First-principles data

Compound  Symmetry  System  Theory  Remark  Result
H_i in a-InGaZnO4 (quench rate 3 K/ps)  -  sample #3, 168 atoms  r²SCAN  a learned potential made the glass; the activation energy is too high, to judge by measurements  long-range migration barrier from the deepest site (charge +1) 1.12 eV
chlorinated m-HfO2(-111), Cl areal density 9.2 × 10¹⁴ cm⁻²  -  reaction Hf(CH3)4* → Hf vacancy + Hf(CH3)4(g) at a top Hf atom (originally bonded to 4 O and 3 Cl), surface area of 1.31 nm² per cell  HSE06-D3(BJ)//r2SCAN+rVV10  not checked against measurements; includes the strain of a crowded layer; may include a rearrangement of the surface  desorption energy of the etch product 1.68 eV
wurtzite Al0.75Sc0.25N containing 16.7 at.% lanthanum relative to total cations  -  (0001) film, 0% biaxial strain, one Al28Sc12La8N48 SQS  r2SCAN+rVV10  this method missed its lab check  optical permittivity perpendicular to c 5.69; optical permittivity along c 5.79
SiOCH, modeled as methylated amorphous SiO2 with 2.8 Si-CH3 and 1.4 OH per nm²  -  reaction O-H* + Ru(tmm)(CO)3 → O-Ru(CO)3(tmm·H)* (Ru(tmm)(CO)3 = tricarbonyl(trimethylenemethane)ruthenium) at a full inhibitor layer of benzoic acid (bound by PhCOOH + OH* → C7H5O2* + H2O; 0.7 per nm²), A = 1.45 nm² per cell  ωB97M-V//r2SCAN+rVV10  not checked against measurements; one patch of a glass that a learned potential made; the slab may have a lower form  transition-state energy (relative to the separated reactants) 1.41 eV; activation barrier (from the adsorbed state) 2.07 eV; shift of the transition-state energy by the inhibitor (inhibited less uninhibited surface, each at its best site) 0.78 eV; reaction energy (from the separated reactants to the adsorbed products) 0.26 eV
C1 (CaF2-type) CoSi2 with S substituted on Si sites at the Σ11 (113)[1-10] symmetric tilt grain boundary  -  1 solute atom per 0.94 nm²  RPBE  not checked against measurements; the fracture surfaces are metastable  Rice-Wang change in the work of separation per solute atom (negative if embrittling) (solute left where the cleavage finds it) -1.46 eV
amorphous In-Zn-O with In:Zn = 2:1  -  O atom (of a hydroxyl; neighbours In at 2.21 Å (which has 6 O), In at 2.28 Å (6 O); H at 0.967 Å; 0.97 Å from the defect) at an O vacancy holding two H (charge +2; as one H on metal and a hydroxyl; the missing O was bonded to 2 In and 2 Zn; nearest metals In at 2.0 Å, Zn at 2.1 Å, In at 2.7 Å, Zn at 3.3 Å and Zn at 3.4 Å)  HSE06 on r2SCAN geometries  such values missed their lab check; a learned potential made the glass  quadrupole coupling C_Q of ¹⁷O -6.32 MHz; field-gradient asymmetry η 0.37
Rh  Fm-3m, #225  manganese replacing rhodium at the 60-degree (1/2)⟨110⟩ dislocation, b = 1/2⟨110⟩, line direction ⟨110⟩, slip plane (111), defect spacing of 8.0 Å along the line  r2SCAN on PBEsol geometries  this method missed its lab check in other metals  binding energy to the dislocation (positive if they attract) 0.11 eV
Σ17 (410)[001] symmetric tilt grain boundary in L12 Al3Sc  -  -  PBEsol + Landauer transport  the same calculation in r2SCAN missed its lab check on pure metals' clean boundaries  specific resistance 1.84 fΩ m²; mean electron reflection probability 51.7 %; Landauer conductance per area 0.2808 ×10¹⁵ S/m²
5-layer-thick MoS2 film stacked AbA-BaB-AcA-BaB-AbA  -  anion positions in capital letters, lowest atomic plane first  HSE06 on r2SCAN+rVV10 geometries  not checked against measurements  theoretical band gap 1.5 eV
gaseous C2F5Br  -  name: bromopentafluoroethane  ωB97M-V//ωB97X-D3(BJ)  -  vertical ionization energy 11.68 eV; adiabatic ionization energy 11.23 eV
gas-phase reaction CHF3 → CHF2 + F  -  -  a collision-limit estimate on ωB97M(2)//PBE0-D3(BJ) with Lindemann falloff  not checked against measurements  log10 of an upper bound on the rate constant in s⁻¹ (300 °C, in 100 Pa of N2) -32.8
amorphous indium zinc oxide (In:Zn = 1:3 in atomic ratio) with interstitial hydrogen  -  sample #6, 153 atoms  DD-PBE0  a learned potential made the glass; the activation energy is too high, to judge by measurements  long-range migration barrier from the deepest site (charge +1) 1.55 eV
rutile-structured TiO2  -  (110) film strained 25% of the way to the lattice of SnO2, space group Imma, the ideal rutile cell's axes a ≤ b  PBEsol on r2SCAN+rVV10 geometries  not checked against measurements; its symmetry isn't settled  mean Born effective charge of Ti along a 6.13 e; mean Born effective charge of Ti along b 6.13 e; mean Born effective charge of Ti along c 7.49 e; mean Born effective charge of O along a -3.07 e; mean Born effective charge of O along b -3.07 e; mean Born effective charge of O along c -3.74 e
amorphous Hf2Si2O5N2  -  reaction Si-N + H2O → Si-OH + H-N of one molecule with one Si-N bond, at one 1.7 Å bond picked as typical, with the attacked Si bonded to 2 O and 2 N, and the leaving N to 3 Si at angles of 122° and 123° to the bond  r2SCAN on r2SCAN+rVV10 geometries  barely checked against measurements; a learned potential made the glass; other bonds change too; probably about 0.2 eV too low, to judge by coupled cluster on molecules; the search is unsure in glasses with a metal; the highest of 2 saddles; includes the molecule's move from another atom, where it may react more easily; the attacked bond doesn't fully break; a higher saddle may lie on the way  activation barrier (from the molecule's lowest state beside the bond) 2.74 eV
NiSi  Pnma  MnP-type structure, axes b < a < c, in tension along [101], other stresses relaxed  r²SCAN  this method missed its lab check; not well converged with the k-mesh, so an early peak may not be real  ratio of the ideal strength to the Young's modulus 0.032
F-43m 3C-SiC with Ge impurities filling 3.12% of the C sites (N_Ge = 1.5×10²¹ cm⁻³)  -  periodic dopants in the neutral charge state, lattice vectors of the r2SCAN-relaxed undoped host, spin-orbit effects omitted  HSE06 on r2SCAN geometries  not checked against measurements  shift of the conduction band edge on doping (aligned at the host's cores) -0.027 eV; spectral weight kept by the conduction band edge 98 %; share of the conduction band edge on Ge 2.6 %
gaseous Mo(cod)(CO)⁺  -  doublet, cation of: carbonyl(1,5-cyclooctadiene)molybdenum  ωB97X-D3(BJ)  -  Hirshfeld charge on the Mo atom 0.71 e; Hirshfeld charge on the 1,5-cyclooctadiene ligand 0.30 e; Hirshfeld charge on the carbonyl ligand 0.00 e; Hirshfeld spin population on the Mo atom 0.95; Hirshfeld spin population on the 1,5-cyclooctadiene ligand 0.05; Hirshfeld spin population on the carbonyl ligand 0.00
non-crystalline In–Ga–Zn oxide with [In]:[Ga]:[Zn] = 10:1:1  -  In atom (bonded to 6 O; 3.14 Å from the defect) at interstitial H (charge +1; as a hydroxyl; nearest metals In at 2.5 Å, In at 2.6 Å, In at 2.6 Å, In at 2.9 Å and In at 3.1 Å)  r²SCAN  not checked against measurements; a learned potential made the glass; without the cell's charged background, about 0.2 eV higher per unit of positive charge; with the core hole its sign may differ  initial-state In 1s binding-energy shift (relative to its element's mean in the defect-free film) -0.08 eV; initial-state In 1s binding-energy shift (relative to the same atom without the defect) -0.11 eV
a 5-atom Ni cluster on bare NiAl(110)  -  unreacted with the surface  r2SCAN+rVV10  this method missed its lab check; the program warned about an electronic state  energy of the heaped or upright form less the flat-lying form 0.31 eV
bare monoclinic ZrO2(-111)  -  Si atom (in H2ISi; bonded to 2 H and I, and to O of the surface) of reacted SiH2I2 (split into H2ISi (on O and Zr) and I (on Zr)), coverage 0.75 per nm²  PBEsol ΔSCF on r2SCAN+rVV10 geometries  its lab check passed, but had no case like this; other products may be lower  core-level Si 2p3/2 binding energy (from the vacuum level of the adsorbate-free surface, calibrated to one measured line) 106.78 eV
gas-phase reaction SiH3Me → SiH3 + Me  -  -  PBE0-D3(BJ)  -  Si-C distance to the leaving ligand in the reactant 1.870 Å; total Wiberg-Mayer bond order to the leaving ligand 0.95; relaxed force constant of the bond that breaks 289 N/m; Bader charge on the leaving ligand in the reactant -0.68 e; electronic dissociation energy to unrelaxed fragments 414 kJ/mol
Ir(111), with a quarter layer of O in fcc hollows (2×2), after adsorbing 11.8 Cl per nm²  -  reaction Cl(g) → Cl(surface), 1.02 nm² cell  rev-vdW-DF2//r2SCAN+rVV10  r2SCAN+rVV10 missed its lab check; a rebuilt layer, which a real surface needn't reach; r2SCAN+rVV10's magnetism here may be an artefact  mean reaction energy (from zero up to this coverage) -2.40 eV
bare (100) surface of TiN  -  ordered monolayer of the alkyne C10H18 (R-C≡CH → RCC* + ½ H2, R = octyl), 3.2 molecules per square nanometre, with 2 in the computational cell  rev-vdW-DF2  this kind of calculation missed its lab check; such tilts were far too large  mean tilt of the tails from the surface normal 57.5 degrees
Si dangling bond (backed by three O) with added F near the interface of SiO2 on Si(001) (model 4)  -  3.8 Å into the a-SiO2 from interface 1  HSE06  one site in one model; shallow levels aren't counted; a lower structure may be missing  stable charge across the gap of Si 0.00 e
non-crystalline In–Ga–Zn oxide with [In]:[Ga]:[Zn] = 2:1:2  -  In atom (bonded to 6 O at 2.13 to 2.46 Å), quenched structure 1, no defects  HSE06 on r2SCAN geometries  such values missed their lab check, which had only other elements; a learned potential made the glass  quadrupole coupling C_Q of ¹¹⁵In 124 MHz
Ta(HCl)(NH2)Cl3 adsorbed on N-terminated ε-TaN(10-11)  -  -  rev-vdW-DF2  -  net Bader charge on the adsorbate -0.73 e; work function change on adsorption (one adsorbate per 1.12 nm²) 0.11 eV; highest harmonic wavenumber of the adsorbate 3416 cm-1
non-crystalline In–Ga–Zn oxide with [In]:[Ga]:[Zn] = 4:2:3  -  O atom (bonded to 3 In and 1 Zn; 3.19 Å from the defect) at interstitial H (charge +1; as a hydroxyl; nearest metals Ga at 2.5 Å, In at 2.5 Å, In at 2.6 Å, Ga at 2.7 Å and In at 2.8 Å)  r²SCAN  not checked against measurements; a learned potential made the glass; without the cell's charged background, about 0.2 eV higher per unit of positive charge; with the core hole its sign may differ  initial-state O 1s binding-energy shift (relative to its element's mean in the defect-free film) 0.12 eV; initial-state O 1s binding-energy shift (relative to the same atom without the defect) 0.30 eV
Ga2O3 (amorphous)  -  reaction Ga-O + H2O → Ga-OH + H-O of one molecule with one Ga-O bond, single 1.89 Å bond picked for low TS energy, attacked Ga 5-fold coordinated by O, leaving O 3-fold coordinated by Ga with its other bonds at 103° and 118° to this one  r2SCAN+rVV10  this method missed its lab check on reaction energies; a learned potential made the glass; other bonds change too; the search is unsure in glasses with a metal  reaction energy (from the free gas and the empty glass, negative if favourable) -0.70 eV
bare Cu(111)  -  band of the skeletal bend at NH bonded to C and two Cu (mixed with the bend of NH bonded to C and two Cu; one mode per cell) at the reacting site after the step aniline → NHPh* + H* (aniline dissociates at a bond to H), 0.9 nm² cell  PBEsol  not checked against measurements; the product may have lower forms  infrared intensity (per cell, field normal to the surface) 1.4 km/mol
decomposition of surface-bound SiHCl2 to surface-bound SiHCl and chlorine adatom on W(110)  -  -  RPBE//rev-vdW-DF2  not checked against measurements  reaction energy (each species adsorbed separately) -0.93 eV
monolayer of WS2  -  recoil ejection of S from the surface, kick along the outward normal to the S atom, which has 3 S-W bonds to the surface and is outermost, 1.39 nm² cell at 0 K  r2SCAN molecular dynamics  not checked against measurements  threshold recoil energy 6.45 eV; ratio of the threshold recoil energy to the frozen-atom removal energy 1.03
the aqueous equilibrium [Fe(H2O)6]³⁺ + C2H6O7P2²⁻ ⇌ [Fe(C2H7O7P2)(OH)(H2O)4]⁺ + H2O  -  ligand, in any protonation state: 1-hydroxyethane-1,1-diphosphonate  PBE0-D3(BJ)/SMD//B3LYP-D4 with no outer waters  the same calculation in ωB97M-V/SMD missed its lab check; the method's mean absolute error on like measurements is 8.8 log units  log10 of the binding constant at 25 °C 25.8